At the HSE06 level, KRb3Ge2I8 (Amm2, #38) shows a mean interatomic distance between potassium and its 9 nearest neighbouring atoms of 3.973 Å.